DFT results

Q: What does rVV10 give for triclinic ZrICl (P1) (ordered, space group P1)?
A: The bulk modulus is 27 GPa.

Task: estimate the PET-OMAD-S (machine-learned potential) result for orthorhombic YAuZn (Pnma).
Answer: bulk modulus 89 GPa

Q: What does SevenNet-l3i5 (machine-learned potential) give for tetragonal Hf3VFe4 (P4/mmm)?
A: The bulk modulus is 197 GPa.

Task: estimate the DFT (r2SCAN) result for cubic Cs2PdH6 (Fm-3m).
Answer: bulk modulus 13 GPa

Q: What does MACE-MPA-0 (machine-learned potential) give for trigonal Mn6C (P-31m)?
A: The bulk modulus is 164 GPa.

Q: What does DFT-PBEsol give for tetragonal NbW4V5 (P4/mmm)?
A: The bulk modulus is 244 GPa.

Q: What does PET-OMat-S (machine-learned potential) give for tetragonal HfTiN (P4/nmm) (at the lattice parameters of HfCrN)?
A: The bulk modulus is 267 GPa.

Task: estimate the PET-MAD-S 1.6 (machine-learned potential) result for orthorhombic Ag3Al5 (Pmmm).
Answer: bulk modulus 92 GPa